Formula & Space group & System & Functional & Remark & E$_{form}$ [eV atom⁻¹] \\
\hline
FeTaP & Pnma & - & GGA-PBE & - & -0.85 \\
Pb$_3$GeSn$_2$ & P3m1 & - & r²SCAN & - & 0.15 \\
Sb$_2$GaP$_2$As & P3m1 & - & GGA-PBE & doubtful: it relaxed to a cell whose proportions differ from the given one's by over 8% & 0.08 \\
InAl5As6 & P31m & - & GGA-PBE & - & -0.44 \\
MgZnGe2O6 & R3 & - & GGA-PBEsol & - & -1.94 \\
ordered In$_{0.5}$Ga$_{0.25}$Al$_{0.25}$As & R3m & - & r²SCAN & doubtful: it includes the strain energy of another functional's geometry & -0.44 \\
ordered Zr$_{0.5}$Ti$_{0.5}$C & Pmmn & - & MACE-MPA-0 (machine-learned potential) & - & -0.80 \\
Nb$_3$Al$_3$C$_4$ & P3m1 & - & rev-vdW-DF2 & doubtful: it includes the strain energy of another functional's geometry & 0.07 \\
SnTi$_2$SrO$_6$ & Fm$\bar{3}$m & - & GGA-PBEsol & - & -2.80 \\
Zr$_2$NCl & P$\bar{6}$m2 & - & GGA-PBE & - & -1.09 \\
Al$_5$CuNi$_3$Ir & P4mm & - & GGA-PBEsol & - & -0.64 \\
CuMn$_3$P$_2$O$_9$ & P$\bar{1}$ & - & PBE+U & - & -2.26 \\
TaLuLa$_2$O$_7$ & Cmmm & - & r²SCAN & - & -3.59 \\
RhNb & P4/mmm & - & GGA-PBEsol & - & -0.43 \\
Na$_2$Te$_3$ & Cmce & - & r²SCAN & doubtful: it includes the strain energy of another functional's geometry & -0.65 \\
WTiSeTe3 & P3m1 & - & rev-vdW-DF2 & - & -0.44 \\
Pd$_{13}$Eu$_2$Ba$_5$ & P$\bar{3}$m1 & - & PBE+U & - & -0.57 \\
Zn$_4$CuRe$_3$ & Im$\bar{3}$m & - & LDA & doubtful: it includes the strain energy of another functional's geometry & 0.47 \\
Bi$_2$In$_2$ScAs & P$\bar{6}$m2 & - & PBE+D3(BJ) & - & -0.11 \\
Mo$_4$Ti$_3$ & C2/m & - & GGA-PBE & - & -0.12 \\
ordered Zr$_{0.25}$Ti$_{0.75}$N & Imma & - & GGA-PBEsol & - & -1.90 \\
Bi$_2$Rb$_3$ & C2/c & - & GGA-PBEsol & - & -0.33 \\
Ni$_4$Pt$_2$FePd & Pmmm & - & PET-OMat-S (machine-learned potential) & - & -0.12 \\
PbSi$_4$C$_5$ & I$\bar{4}$ & - & MS2 & doubtful: it includes the strain energy of another functional's geometry & 0.12 \\
TaNb2P3 & C2 & - & PET-OMAD-S (machine-learned potential) & - & -1.08 \\
In$_6$Se$_7$ & P2$_1$/m & - & r²SCAN & - & -0.64 \\
Pb$_7$S$_4$Se$_3$ & R$\bar{3}$m & R$\bar{3}$m ordering, 14% unlike pairs & LDA & - & -0.66 \\
CaNa$_2$H$_2$Cl$_2$ & P4/mmm & - & PET-MAD-S 1.6+D3(BJ) (machine-learned potential) & - & -1.31 \\
NiPtFeMn & Pmmm & - & GGA-PBE & - & -0.14 \\
InBN$_2$ & R3m & - & GGA-PBEsol & - & 0.05 \\
ordered SrZrSe$_{1.5}$Te$_{1.5}$ & Amm2 & - & GGA-PBEsol & - & -1.27 \\
ordered YTa$_{0.5}$Nb$_{0.5}$O$_4$ & C2 & - & r²SCAN & doubtful: it includes the strain energy of another functional's geometry & -3.50 \\